formula; space group; functional; G [GPa]; Young's modulus [GPa]
KCu₂Se₂; No. 139; DFT (r2SCAN); 16; 42
Pa₂ReC₂; No. 139; DFT (r2SCAN); 49; 136
Na₂NiHfO₄; No. 10; r²SCAN+U; 73; 181
magnesium diselenite (MgSe₂O₅); No. 60; r²SCAN+rVV10; 40; 101
Rb₄Cu₂HgO₄; No. 14; r²SCAN+U; 7; 19
Cu2Si2As3P; Pmn21; DFT (r2SCAN); 35; 93
Pt12Ga3Sb; P4/mmm; DFT (r2SCAN); 73; 198
Ra₂Pd₂Au; No. 63; DFT (r2SCAN); 16; 44
CsCuAl₂Te₄; No. 40; r²SCAN+rVV10; 8; 21
Na₆LiSc₁₄As₇S₁₄; No. 146; r²SCAN+rVV10; 30; 77
YCo₂Si₂; No. 129; DFT (r2SCAN); 72; 189
Hf₂BiS; No. 194; DFT (r2SCAN); 56; 144
FeCoB₂; No. 31; DFT (r2SCAN); 145.4; 368
Na4WO5; P21/c; DFT (r2SCAN); 50; 120
Cs₄NiVO₆; No. 2; r²SCAN+U; 7; 19
LiBa₃CeMgCd₄As₇; No. 160; DFT (r2SCAN); 31; 77